DFT results

1. NaLiTe (Pnma), (100)-oriented surface, against: InP: band alignment (HSE06, as a correction to r2SCAN+rVV10) (remark: about 0.9 eV less on a face of like energy) barrier for electrons from InP by HSE06 at the most stable face 3.53 eV